Calculated properties

Q: What does r2SCAN on r2SCAN+rVV10 geometries give for a Xe atom (in FXe; bonded to F, and to O of the surface) of reacted XeF2 (split into FXe (on O) and F (on Si)) on amorphous SiO<sub>2</sub> with a surface OH density of 4.1 nm⁻² (at a coverage of 0.69/nm²) (remark: one small patch, and a learned potential made the glass; the surface is metastable, as it has a lower form; other products may be lower)?
A: The net Bader charge of the xenon atom in the ground state is 1.12 e.